[r2SCAN+rVV10] F-covered Al(111) at a coverage of 21.8 F atoms/nm², starting from the clean surface, reaction HF(g) → F(surface) + 1/2 H2(g), 0.83 nm² supercell (remark: this method missed its lab check; a rebuilt layer, which a real surface needn't reach): mean ΔE_rxn from zero up to this coverage = -2.01 eV
[(RPA+rSE)@PBEsol//r2SCAN+rVV10] silicon (111) surface, fully chlorine-terminated with one Cl per top Si atom, after adsorbing 5.2 Cl per nm², reaction 1/2 Cl2(g) → Cl(surface), 1.15 nm² supercell (remark: r2SCAN+rVV10 missed its lab check on metals; a rebuilt layer, which a real surface needn't reach): mean ΔE_rxn from zero up to this coverage = -1.10 eV
[rev-vdW-DF2//r2SCAN+rVV10] initially bare Cu(110), after adsorbing 5.6 N per nm², reaction N(g) → N(surface), 0.72 nm² cell (remark: r2SCAN+rVV10 missed its lab check; a rebuilt layer, which a real surface needn't reach): mean ΔE_rxn from zero up to this coverage = -4.57 eV
[RPBE//r2SCAN+rVV10] S-substituted monoclinic HfO2(-111) (3.1 O/nm² replaced, initially bare surface), reaction O(surface) + H2S(g) → S(surface) + H2O(g), 1.31 nm² supercell (remark: not checked against measurements): mean ΔE_rxn from zero up to this coverage = 0.03 eV, incremental reaction energy, averaged from 1.5 per nm² up to this coverage = 0.25 eV